Within r2SCAN+D3(BJ)-ATM, cubic ordered Sr0.5Ca0.5In2O4 (F-43m) is found to have a lowest ω_opt(Γ) (< 0 if imaginary) of 94.69 cm-1, an orientationally averaged electronic relative permittivity ε_r,∞ of 3.746, a long-wavelength refractive index n_∞ averaged over polarisation directions of 1.936 and a birefringence (n_e − n_o) of 0.000.
Within r2SCAN+D3(BJ)-ATM, cubic CsLuRuH6 (F-43m) is found to have a lowest ω_opt(Γ) (< 0 if imaginary) of -277.1 cm-1, an orientationally averaged electronic relative permittivity ε_r,∞ of 5.222, a long-wavelength refractive index n_∞ averaged over polarisation directions of 2.285 and a birefringence (n_e − n_o) of 0.000.
Within MACE-MPA-0 (machine-learned potential), Hf2ZrN (Cmmm) (+2.4% uniaxial strain along [010]) is found to have a lowest ω_opt(Γ) (< 0 if imaginary) of 75.96 cm-1.
Within DFT (PBEsol), orthorhombic InSnF5 (Immm) (+1.5% biaxial strain in the (001) plane, other dimensions held) is found to have a lowest ω_opt(Γ) (< 0 if imaginary) of 19.40 cm-1, an orientationally averaged electronic relative permittivity ε_r,∞ of 2.758 and a long-wavelength refractive index n_∞ averaged over polarisation directions of 1.661.
Within DFT (r2SCAN), cubic LuNi4Au (F-43m) (on the lattice of HfNi4Au) is found to have a lowest ω_opt(Γ) (< 0 if imaginary) of 122.5 cm-1.
Within DFT (PBEsol), orthorhombic cobalt phosphosulfide (Pmn21) (+2% uniaxial strain along [100]) is found to have a lowest ω_opt(Γ) (< 0 if imaginary) of 195.9 cm-1.
cubic potassium hexafluorotantalate (Fm-3m) was studied in DFT-LDA, where its lowest ω_opt(Γ) (< 0 if imaginary) equals -28.64 cm-1.
Within PET-MAD-S 1.6 (machine-learned potential), monoclinic In4As2NP (Cm) (at 2 GPa) is found to have a lowest ω_opt(Γ) (< 0 if imaginary) of 41.25 cm-1.